When a bilayer of MoSSe (S-Mo-Se from the bottom) on MoSSe (Se-Mo-S from the bottom) with its upper layer shifted 5/12 of the cell's long diagonal from AbA AbA stacking (under a vertical pressure of 2 GPa, sites lettered from the bottom, anions in capitals, AbA BcB is at 1/3) is calculated with r²SCAN+rVV10 (remark: not checked against measurements), the energy (enthalpy) relative to AbA BcB stacking is 15.50 meV per unit cell, the interlayer spacing between the facing atomic planes is 2.915 Å and the electrostatic potential step (vacuum above minus below) is -63.5 mV.